B3LYP-D4/C-PCM with no outer waters gives Pt(NH3)(H2O)3²⁺ (aq) (square planar, singlet) a Pt-NH3 coordination bond length of 2.023 Å, a distance from Pt to the nearest coordinated water oxygen of 2.044 Å and a longest Pt–water bond distance of 2.085 Å.